Computed values

According to LDA, trigonal tellurium in P3₁21 (+0.75% uniaxial strain parallel to [112̄0]) has a strain energy of 0.187 meV per atom and a stress along the uniaxial loading direction (positive for tension) of 0.242 GPa.
According to Stillinger-Weber (force field), Cd₂Zn₂S₃Se in R3m (under uniaxial strain of +3% in the [0001] direction, other dimensions fixed) has a strain energy of 7.282 meV per atom and a stress along the uniaxial loading direction (positive for tension) of 3.187 GPa.